## TiTaSb [I4/mmm], (001) surface, 7.1 Å film
r²SCAN results
⟨dNN⟩: 2.855 Å
height difference between the highest and lowest nuclei in the film: 4.431 Å
shortest interatomic distance: 2.852 Å